{"compound": "Co3 Cu3 Ni1(100) surface", "space_group": "#107", "system": "5.0 Å thick", "method": "PBEsol", "avg. NN distance rNN [Å]": 2.371, "height difference between the highest and lowest nuclei in the film [Å]": 3.980, "minimum nearest-neighbour distance [Å]": 2.231}
{"compound": "F6 Ni2 Sr1(11-20) surface", "space_group": "#162", "system": "7.8 Å thick", "method": "HSE06", "avg. NN distance rNN [Å]": 2.012, "height difference between the highest and lowest nuclei in the film [Å]": 6.928, "minimum nearest-neighbour distance [Å]": 1.910}
{"compound": "Ir1 Pt2", "system": "(10-10) film, ~12 Å thick ({211} of the parent cubic lattice), outermost Pt replaced by Ni", "method": "PBEsol", "avg. NN distance rNN [Å]": 2.608, "distance between the outermost atomic planes [Å]": 10.49, "dNN between a substituted site and the rest of the film [Å]": 2.505}
{"compound": "CoCu3In6", "space_group": "P3m1", "system": "(11-20) surface, 4.5 Å film", "method": "r²SCAN", "avg. NN distance rNN [Å]": 2.633, "height difference between the highest and lowest nuclei in the film [Å]": 3.087, "minimum nearest-neighbour distance [Å]": 2.569}
{"compound": "F3 O1 W1", "space_group": "#63", "system": "sheet, thickness of 2 layers", "method": "r²SCAN+rVV10", "avg. NN distance rNN [Å]": 1.891, "distance between the outermost atomic planes [Å]": 7.656, "average layer-to-layer distance [Å]": 4.033}
{"compound": "Al1 Ca2 F8(100) surface", "space_group": "#12", "system": "8.8 Å thick", "method": "r²SCAN", "avg. NN distance rNN [Å]": 1.951, "height difference between the highest and lowest nuclei in the film [Å]": 6.745, "minimum nearest-neighbour distance [Å]": 1.773}
{"compound": "Ge2 Pt7 Zr1(100) surface", "space_group": "#139", "system": "8.0 Å thick", "method": "r²SCAN", "avg. NN distance rNN [Å]": 2.551, "height difference between the highest and lowest nuclei in the film [Å]": 6.377, "minimum nearest-neighbour distance [Å]": 2.473}
{"compound": "Au3InSbBi", "space_group": "P21/m", "system": "(010) surface, 8.2 Å film", "method": "PBEsol", "avg. NN distance rNN [Å]": 2.779, "height difference between the highest and lowest nuclei in the film [Å]": 6.701, "minimum nearest-neighbour distance [Å]": 2.673}
{"compound": "VCr8", "space_group": "I4/mmm", "system": "(110) surface, 12.0 Å film", "method": "r²SCAN", "avg. NN distance rNN [Å]": 2.417, "height difference between the highest and lowest nuclei in the film [Å]": 9.987, "minimum nearest-neighbour distance [Å]": 2.396}
{"compound": "Hf1 Se6 Ti2", "space_group": "#162", "system": "sheet, 1L", "method": "r²SCAN+D3(BJ)", "avg. NN distance rNN [Å]": 2.575, "distance between the outermost atomic planes [Å]": 3.064, "a-axis length [Å]": 6.272}
{"compound": "IrGaAl4", "space_group": "I41/amd", "system": "(010) surface, 4.2 Å film", "method": "r²SCAN", "avg. NN distance rNN [Å]": 2.461, "height difference between the highest and lowest nuclei in the film [Å]": 2.596, "minimum nearest-neighbour distance [Å]": 2.388}
{"compound": "Ni4Au3", "space_group": "I4/mmm", "system": "(100) surface, 5.5 Å film", "method": "PBEsol", "avg. NN distance rNN [Å]": 2.458, "height difference between the highest and lowest nuclei in the film [Å]": 4.794, "minimum nearest-neighbour distance [Å]": 2.333}
{"compound": "Au3 Hf2", "system": "(110) film, about 7 Å thick, with mercury in place of the outermost gold", "method": "PBEsol", "avg. NN distance rNN [Å]": 2.824, "distance between the outermost atomic planes [Å]": 5.752, "dNN between a substituted site and the rest of the film [Å]": 2.923}
{"compound": "Al6 Cu1 La2 Si4(10-11) surface", "space_group": "#166", "system": "10.8 Å thick", "method": "r²SCAN", "avg. NN distance rNN [Å]": 2.552, "height difference between the highest and lowest nuclei in the film [Å]": 9.954, "minimum nearest-neighbour distance [Å]": 2.392}
{"compound": "Ir1 Ru1(110) surface", "space_group": "#141", "system": "5.4 Å thick", "method": "r²SCAN", "avg. NN distance rNN [Å]": 2.547, "height difference between the highest and lowest nuclei in the film [Å]": 3.683, "minimum nearest-neighbour distance [Å]": 2.544}
{"compound": "BiSbSeTe2", "space_group": "R-3m", "system": "sheet, 3 layers", "method": "r²SCAN+D3(BJ)", "avg. NN distance rNN [Å]": 3.011, "distance between the outermost atomic planes [Å]": 27.51, "average layer-to-layer distance [Å]": 10.20}